{"compound": "Zn2GaCr3Te8(01-12) surface", "space_group": "R-3m, No. 166", "system": "terminated by a half-occupied layer of Cr2Te4 over Zn", "method": "r2SCAN+rVV10", "direction-averaged surface stress (tensile positive) [N/m]": 0.4}
{"compound": "LaNiSb2(100) surface", "space_group": "P4/nmm, No. 129", "system": "terminated by LaNiSb2 over LaNiSb2", "method": "r2SCAN meta-GGA", "direction-averaged surface stress (tensile positive) [N/m]": 1.0}
{"compound": "Y3RuPd2", "space_group": "P4/mmm", "system": "(101) surface, ending in YPd over YRu", "method": "r2SCAN meta-GGA", "direction-averaged surface stress (tensile positive) [N/m]": 0.9}
{"compound": "Pb5ZrTi4O15(010) surface", "space_group": "Cmm2, No. 35", "system": "terminated by a half-occupied layer of O over PbTiO, 2 O, PbTiO, 2 O and PbZrO", "method": "r2SCAN meta-GGA", "direction-averaged surface stress (tensile positive) [N/m]": -0.6}
{"compound": "Yb3Cu4Ge4", "space_group": "Immm", "system": "(121) surface, ending in Cu over Ge", "method": "r2SCAN meta-GGA", "direction-averaged surface stress (tensile positive) [N/m]": 0.4}
{"compound": "BaOs2P2(001) surface", "space_group": "I4/mmm, No. 139", "system": "terminated by a half-occupied layer of Ba over P", "method": "r2SCAN meta-GGA", "direction-averaged surface stress (tensile positive) [N/m]": 1.0}
{"compound": "In2AlAs3(100) surface", "space_group": "I-4m2, No. 119", "system": "terminated by In2AlAs3 over In2AlAs3", "method": "r2SCAN+rVV10", "direction-averaged surface stress (tensile positive) [N/m]": 0.6}
{"compound": "YAg2Si2(112) surface", "space_group": "I4/mmm, No. 139", "system": "terminated by Si over YAg2", "method": "r2SCAN meta-GGA", "direction-averaged surface stress (tensile positive) [N/m]": 1.5}